Computed values

| formula | system | theory | result |
|---|---|---|---|
| product complex of the vapor-phase ligand redistribution WCl5 + GeH4 → WHCl4 + GeH3Cl | doublet | ωB97X-D3(BJ) | distance between the Ge and Cl atoms that become bonded in the reaction 2.20 angstrom; MBO of the Ge–Cl bond that forms in the reaction 0.84 |
| the product complex of the gas-phase ligand exchange GeCl3CH2CH3 + Zn(C2H5)2 → GeCl2(CH2CH3)2 + Zn(C2H5)Cl | singlet | ωB97X-D3(BJ) | Ge-Cl bond length (bond that breaks during the reaction) 3.93 angstrom; Mayer bond order for the germanium–chlorine bond that undergoes cleavage in the reaction 0.00; Zn-C bond length (bond that breaks during the reaction) 4.39 angstrom; Mayer bond order for the zinc–carbon bond that undergoes cleavage in the reaction 0.00; distance between the Ge and C atoms that become bonded in the reaction 1.93 angstrom; MBO of the Ge–C bond that forms in the reaction 1.08 |
| activated complex through which HfCl4 and GeH4 exchange ligands in the gas phase to form HfHCl3 and GeH3Cl | singlet path | ωB97X-D3(BJ) | Ge···Cl separation in the nascent bond 2.35 angstrom; Mayer bond order (MBO) of the Ge–Cl bond being formed 0.64 |
| an intermediate of the gas-phase ligand exchange RhCl(CO)2 + GeH4 → RhH(CO)2 + GeH3Cl | singlet, whose only reacting bonds are the old Rh-Cl and the new Rh-H | ωB97X-D3(BJ) | distance between the Ge and Cl atoms that become bonded in the reaction 4.48 angstrom; MBO of the Ge–Cl bond that forms in the reaction 0.04 |